Computed values

In2Si2O7 in C2/m, Sb substituting for In, 1 in 10 | HSE06 | ΔE_sub: 1.98 eV
Sc2CoAl3 in P63/mmc, hexagonal, V_Sc⁰ center, periodic cell with 36 atoms | PBEsol | mean density of states in a window of roughly ±0.4 eV centred on E_F: 0.722 states/eV per atom
Pt2Al3, (11-20) film, with a thickness of about 8 Å | PBEsol | lattice constant a: 5.194 Å | unit-cell parameter b: 7.290 Å | avg. NN distance r_NN: 2.504 Å | vertical height h between the lowest and highest atoms: 6.343 Å
Sc4Ru3Ga in R-3m, rhombohedral | HSE06 | mean density of states in a window of roughly ±0.2 eV centred on E_F: 0.444 states/eV per atom
Sr3Mg2Al4 in C2/m, monoclinic | r²SCAN | calculated electronic band gap: 0.00 eV
PtAuAg2 in R-3m, rhombohedral | PET-OMat-S (machine-learned potential) (remark: without LO-TO splitting) | maximum zone-center phonon frequency (no LO-TO splitting): 169 cm-1
Na2MgSnSe4 in I-4, tetragonal | PBEsol | elastic modulus C44: 11.12 GPa
Ti5Nb2C6N in P1, triclinic, N_C⁰ center (site 4 of 6), 28-atom supercell, elemental reference states | r²SCAN | formation energy E_f: -1.56 eV
SrTl, (110) film, ~8 Å thick, outermost Sr replaced by Li | PBEsol | mean density of states in a window of roughly ±0.2 eV centred on E_F: 0.741 states/eV per atom
Ca2GeO4 (calcium orthogermanate) in Fddd, orthorhombic, In_Ge center, substituted fraction x = 1/4 | PBEsol | total spin magnetic moment of the cell: 1 μB | maximum site-projected spin moment: 0.151 μB
Ba2MgSn6 in P-3m1, (10-10) surface, 12.0 Å film | HSE06 (remark: doubtful: it includes the strain energy of another functional's geometry) | γ_surf: 0.40 J m-2
MgZn2O3 in C2221, orthorhombic, (110) surface, t_film = 12.9 Å | rigid-ion Morse (force field) | γ_surf: 2.02 J m-2
TaRuRhGa in I-4m2, tetragonal | HISS | mean density of states in a window of roughly ±0.4 eV centred on E_F: 0.203 states/eV per atom
Cs2K3CuBi2 in R3m, rhombohedral | BEEF-vdW | mean atomic volume: 44.2 Å^3/atom
Ir2Ni4GaSi in P-4m2, tetragonal, Sn_Si center, substituted fraction x = 1/4 | r²SCAN | lattice constant a: 3.802 Å | lattice parameter c: 6.805 Å | mean dopant–neighbour distance over the 12 closest atoms: 2.638 Å | volume change per atom: 2.198 %
Tl4Ga4S6TeSe in Cm, monoclinic | PBEsol | mean atomic volume: 23.5 Å^3/atom